First-principles data

Formula	Space group	System	Theory	Remark	Ballistic Landauer conductance at μ − E_F = -0.2 eV [G₀]	Ballistic Landauer conductance at μ − E_F = -0.1 eV [G₀]	Ballistic Landauer conductance at μ − E_F = +0.1 eV [G₀]	Ballistic Landauer conductance at μ − E_F = +0.2 eV [G₀]
Pt2Al3	P-3m1	freestanding [0001]-oriented nanowire, 0.97 nm in diameter,, 24 atoms per repeat, as Al14Pt10, 300 K, current along the wire	PBEsol + non-self-consistent spin-orbit coupling on rescaled r²SCAN geometries	not checked against measurements	4.16	3.65	4.03	4.52